At the HSE level, Cr on B's site in BN in F-43m (charge +1, spin 1, about Td symmetry, nucleus: B with 4 N at 1.54 to 1.57 Å, 2.62 Å from the atom with the most spin, mean of 12 alike) shows a quadrupole coupling eQVzz/h of ¹¹B of -0.43 MHz, a field-gradient asymmetry η of 0.89, a net spin on the atom (in its Voronoi cell) of 0.011 electrons, a net s spin on the atom (in its PAW sphere) of 0.003 electrons and a net p spin on the atom (in its PAW sphere) of 0.008 electrons.